r2SCAN ΔSCF with a full core hole predicts that HO–Si(O)(O)–Si–NH2 dimers at +1% strain has a O 1s shift of 0.73 eV, a Si 2p shift of the left atom of 2.59 eV and a Si 2p shift of the right atom of 0.79 eV.
VASP (PBEsol) predicts that a crystal of GaAs with zinc doping of 10^18.3 per cm³, thermally annealed at 550 °C following 720 °C growth at anion share 0.75 under hydrogen at 10^−1 bar has a log10 of the holes per cm³ of 18.30, an acceptor level of 0.0212 eV, a log10 of the compensating charge per cm³ of 14.55 and a supersaturation of -0.980 eV.
r2SCAN+rVV10 predicts that ZrCaO3 (No. 148) has a formation energy of -3.63 eV/atom. Measurements on ZrCaO3 (Pnma) find a formation enthalpy of -1766.9 kJ/mol, or -3.6625 eV/atom (298 K).
PBE gives the (102) surface of LaRuPO (P4/nmm) a surface energy of 1.12 J/m2.
Our DFT code (LDA) gives Si-face 3C-SiC(111) terminated with 2/3 ML CN and 1/3 ML As under −3% strain a grafting energy of 0.525 eV per site, an ionisation potential of 9.61 eV and an electron affinity of 8.52 eV.
r²SCAN gives ZnSr2F6 (No. 68) a density of 4.39 g/cm³, an energy above competing phases of 15 meV/atom and a cohesive energy of 4.82 eV/atom.
r²SCAN gives RhZrSi (No. 62) a volume of 16.0 Å³/atom.
HSE06 gives YBiO2Cl2 (Imma) a calculated band gap of 4.90 eV.
PBE gives Ca3Au4 (Immm) a volume of 25.1 Å³/atom.
r2SCAN+rVV10 gives AlSrSiH (No. 156) a density of 3.15 g/cm³, an energy above competing phases of -57 meV/atom and a cohesive energy of 3.75 eV/atom.
r²SCAN gives Nb5Ge2B (No. 140) a net magnetic moment of 0.00 μB/atom.
r2SCAN+rVV10 gives the ZrHf3CsN5(0001) surface (No. 160) a surface energy of 0.23 J/m2.
r²SCAN gives the Zr2Hf(110) surface (No. 63) a surface energy of 1.82 J/m2.
Our DFT code (PBEsol) gives AlN: AlN with 3 H added, in charge state +1, structure 78eaf9 an energy from the start of 0.77 eV.
r²SCAN predicts that AlSbO4 (No. 113) has a calculated band gap of 2.55 eV.
r2SCAN+rVV10 predicts that Cd5MgAs2Cl6 (No. 164) has a volume of 25.8 Å³/atom.
PBE predicts that 200 nm grain size Cu–0.11% Zr with Σ5(310) CSL boundaries has an activation energy of the metal in the covered boundary of 1.36 eV and a segregation energy of -1.80 eV.
HSE06 gives AlAcO3 (No. 221) a calculated least direct gap of 5.59 eV.
r2SCAN+D4 predicts that beta-HfNBr has a density of 8.12 g/cm³ and an energy above competing phases of -153 meV/atom.
r²SCAN gives LaNiZn (P-62m) a volume of 19.7 Å³/atom.
r2SCAN+rVV10 gives Ga4Zn3Tl2S12 (No. 82) a formation energy of -0.72 eV/atom.
r²SCAN gives ScGaO4H2 (No. 6) a binding energy of a hydrogen-like donor of 72.52 meV, an orbital radius of a hydrogen-like donor of 7.6 Å and a static permittivity that screens a point charge of 13.0.
r2SCAN+rVV10 predicts that Pd3CsTe2 (No. 164) has a density of 7.66 g/cm³, a cohesive energy of 3.70 eV/atom and a states at Fermi level of 0.465 per eV per atom.
HSE06 gives LuBiO4 (P4/nbm) a calculated band gap of 2.13 eV.